Calculations on CsRbCu2O4 (Amm2) with PBEsol yield a minimum optical phonon frequency ω$_{min}$ at the Γ point (imaginary modes negative) of 59.91 cm-1.
With PBEsol, we obtain for Au3 Cu1 Sn4 (P$\bar{3}$m1, trigonal) a minimum optical phonon frequency ω$_{min}$ at the Γ point (imaginary modes negative) of 42.44 cm-1.